Density: calculated and measured

Ca2SiO4 (P21/c)
- calculated, GGA-PBEsol: 3.052 g/cm³
- calculated, r²SCAN: 3.04 g/cm³
- expt.: 3.27 g/cm³ (β, 298 K)
- expt.: 3.28 g/cm³ (larnite (β), measured specific gravity)

fluorite PuO2
- calculated, r2SCAN+U: 11.57 g/cm³
- calculated, r²SCAN: 11.6 g/cm³
- expt.: 11.46 g/cm³ (298 K)
- expt.: 11.662 g/cm³ (fluorite, X-ray density for Pu atomic weight 244)

K2MnCl6 (Fm-3m)
- calculated, r2SCAN+U+rVV10: 2.62 g/cm³
- calculated, GGA-PBE: 2.36 g/cm³
- calculated, HSE: 2.41 g/cm³
- calculated, r²SCAN: 2.52 g/cm³
- calculated, r2SCAN+U: 2.51 g/cm³
- calculated, r2SCAN+rVV10: 2.63 g/cm³
- expt.: 2.56 g/cm³ (K2PtCl6 type, powder, X-ray density)

D-type Er2S3
- calculated, r²SCAN: 6.2 g/cm³
- expt.: 6.21 g/cm³ (monoclinic)
- expt.: 6.07 g/cm³ (monoclinic, 298 K)
- expt.: 6.05 g/cm³

PBr5 (Pbcm)
- calculated, HSE06+D3: 3.7 g/cm³
- calculated, GGA-PBEsol: 3.285 g/cm³
- calculated, r2SCAN+rVV10: 3.65 g/cm³
- expt.: 3.46 g/cm³ (orthorhombic, 293 K)
- expt.: 3.61 g/cm³
- expt.: 3.6 g/cm³
- expt.: 3.5 g/cm³

CaNiBN (P4/nmm)
- calculated, r2SCAN+rVV10: 4.44 g/cm³
- calculated, GGA-PBE: 4.32 g/cm³
- calculated, r²SCAN: 4.4 g/cm³
- calculated, GGA-PBEsol: 4.48 g/cm³
- expt.: 4.309 g/cm³ (tetragonal, from X-ray cell)

CdCl2-type CoCl2
- calculated, r2SCAN+U+rVV10: 3.44 g/cm³
- calculated, rVV10: 3.453 g/cm³
- calculated, r2SCAN+rVV10: 3.51 g/cm³
- calculated, r2SCAN+U: 3.25 g/cm³
- calculated, rev-vdW-DF2: 3.604 g/cm³
- expt.: 3.356 g/cm³ (hexagonal, 298 K)
- expt.: 3.36 g/cm³ (hexagonal, 298 K)

Hg3Se2Br2 (C2/m)
- calculated, r2SCAN+rVV10: 7.55 g/cm³
- expt.: 7.577 g/cm³ (monoclinic, calculated from X-ray cell)
- expt.: 7.24 g/cm³ (powder)